crystal & functional & remark & result \\
\hline
SrBiO$_{3}$ (010)/TiNiSn (110) heterostructure & r2SCAN+rVV10 with HSE06 band edges & - & valence-band edge of SrBiO$_{3}$ above that of TiNiSn -0.89 eV; conduction-band edge of SrBiO$_{3}$ above that of TiNiSn -0.40 eV \\
SrH$_{2}$ (001)/tetragonal PbTiO$_{3}$ (100) heterostructure & r2SCAN+rVV10 with HSE06 band edges & - & valence-band edge of SrH$_{2}$ above that of PbTiO$_{3}$ 1.06 eV; conduction-band edge of SrH$_{2}$ above that of PbTiO$_{3}$ 2.41 eV \\
I-42d MgSiAs2(110) on I-42d ZnSiAs2(110) & r2SCAN+rVV10 with HSE06 band edges & this method missed its lab check & valence-band edge of MgSiAs$_{2}$ above that of ZnSiAs$_{2}$ -0.41 eV; conduction-band edge of MgSiAs$_{2}$ above that of ZnSiAs$_{2}$ -0.35 eV \\
Sc$_{2}$S$_{3}$ (001)/Ba$_{2}$TiO$_{4}$ (10$\bar{1}$) heterostructure & r2SCAN+rVV10 with HSE06 band edges & - & valence-band edge of Sc$_{2}$S$_{3}$ above that of Ba$_{2}$TiO$_{4}$ 1.52 eV; conduction-band edge of Sc$_{2}$S$_{3}$ above that of Ba$_{2}$TiO$_{4}$ -2.31 eV \\
Ga$_{2}$AsP (100) [zincblende (110)]/ZnGeP$_{2}$ (110) heterostructure & r2SCAN+rVV10 with HSE06 band edges & not checked against measurements & valence-band edge of Ga$_{2}$AsP above that of ZnGeP$_{2}$ 0.23 eV; conduction-band edge of Ga$_{2}$AsP above that of ZnGeP$_{2}$ 0.12 eV \\
F-43m BN(110) on P-4m2 AlInP2(100) [zincblende (110)] & r2SCAN+rVV10 with HSE06 band edges & - & valence-band edge of BN above that of AlInP$_{2}$ -2.22 eV; conduction-band edge of BN above that of AlInP$_{2}$ 1.38 eV \\
Sr$_{2}$Sn (101)/BaS$_{3}$ (100) heterostructure & r2SCAN+rVV10 with HSE06 band edges & - & valence-band edge of Sr$_{2}$Sn above that of BaS$_{3}$ 2.14 eV; conduction-band edge of Sr$_{2}$Sn above that of BaS$_{3}$ 0.22 eV \\
Fm-3m PbS(111) on P63/mmc Mg3BN3(10-10) & r2SCAN+rVV10 with HSE06 band edges & - & valence-band edge of PbS above that of Mg$_{3}$BN$_{3}$ 0.74 eV \\
BaMoO$_{4}$ (001)/WSe$_{2}$ (0001) heterostructure & r2SCAN+rVV10 with HSE06 band edges & - & valence-band edge of BaMoO$_{4}$ above that of WSe$_{2}$ -2.93 eV; conduction-band edge of BaMoO$_{4}$ above that of WSe$_{2}$ 1.18 eV \\
P-1 HfZrO4(001) [baddeleyite (001)] on P-31m SrSb2O6(10-12) & r2SCAN+rVV10 with HSE06 band edges & - & valence-band edge of HfZrO$_{4}$ above that of SrSb$_{2}$O$_{6}$ 0.42 eV; conduction-band edge of HfZrO$_{4}$ above that of SrSb$_{2}$O$_{6}$ 0.94 eV \\
Ge (110)/ScAl$_{3}$N$_{4}$ (010) [wurtzite (11-20)] heterostructure & r2SCAN+rVV10 with HSE06 band edges & - & valence-band edge of Ge above that of ScAl$_{3}$N$_{4}$ 2.94 eV; conduction-band edge of Ge above that of ScAl$_{3}$N$_{4}$ -1.43 eV \\
Pnma Sb2Se3(100) on F-43m SiGe(110) & r2SCAN+rVV10 with HSE06 band edges & - & valence-band edge of Sb$_{2}$Se$_{3}$ above that of SiGe -0.90 eV; conduction-band edge of Sb$_{2}$Se$_{3}$ above that of SiGe -0.57 eV \\
P212121 As2O5(101) on R-3c GaF3(0001) & r2SCAN+rVV10 with HSE06 band edges & - & valence-band edge of As$_{2}$O$_{5}$ above that of GaF$_{3}$ 2.52 eV; conduction-band edge of As$_{2}$O$_{5}$ above that of GaF$_{3}$ -1.46 eV \\
P21/m HfS3(001) on Fm-3m SrO(100) & r2SCAN+rVV10 with HSE06 band edges & - & valence-band edge of HfS$_{3}$ above that of SrO -0.86 eV; conduction-band edge of HfS$_{3}$ above that of SrO -3.70 eV \\
F-43m AlAs(110) on P-3m1 Mg3Sb2(0001) & r2SCAN+rVV10 with HSE06 band edges & - & valence-band edge of AlAs above that of Mg$_{3}$Sb$_{2}$ -0.60 eV; conduction-band edge of AlAs above that of Mg$_{3}$Sb$_{2}$ 0.86 eV \\
CuCl (110)/MgO (100) heterostructure & r2SCAN+rVV10 with HSE06 band edges & - & valence-band edge of CuCl above that of MgO 0.47 eV; conduction-band edge of CuCl above that of MgO -3.86 eV \\